TPSS run on Pd4 S7 Se1 (R3, #146) (remark: doubtful: it includes the strain energy of another functional's geometry) finished: formation energy = -0.13 eV atom⁻¹
optB88-vdW run on Au6 Ca1 Si2 (P4/mmm, #123) finished: electronic density of states near the Fermi level (within about 0.4 eV) = 0.305 states/eV per atom
MACE-MPA-0 (machine-learned potential) run on Pt1 Sc1 Sn1 (P63mc, #186) finished: formation energy = -1.00 eV atom⁻¹
N12-SX run on ScBiO3 (Pnma) finished: calculated minimum direct band gap = 4.280 eV